a free-standing (101) film of 6 cation layers cut from tetragonal (P42/nmc) HfO2 (indexed on a 3.6 × 3.6 × 5.2 Å cell, bare, doped with 1 Ce for Hf per 45 Å² cell, dopants in the second cation layer) was studied in r2SCAN+rVV10 (remark: not checked against measurements; the doped film is only metastable), where its mean change on doping in the bond vectors of cation layer 1 (counted from the face near the dopants) equals 0.26 Å, its mean change on doping in the bond vectors of cation layer 2 (counted from the face near the dopants) equals 0.17 Å, its mean change on doping in the bond vectors of cation layer 3 (counted from the face near the dopants) equals 0.07 Å, its mean change on doping in the bond vectors of cation layer 4 (counted from the face near the dopants) equals 0.03 Å, its mean change on doping in the bond vectors of cation layer 5 (counted from the face near the dopants) equals 0.01 Å and its mean change on doping in the bond vectors of cation layer 6 (counted from the face near the dopants) equals 0.01 Å.
A boron-on-nitrogen antisite defect in cubic BN (net spin 0 μB at charge +4 and 1 μB at charge +3) was studied in DD-r2SCAN (remark: one charge is never the lowest (negative U); an unsure charge correction), where its transition level above valence band (+4/+3) equals 1.11 eV and its transition level below conduction band (+4/+3) equals 5.57 eV.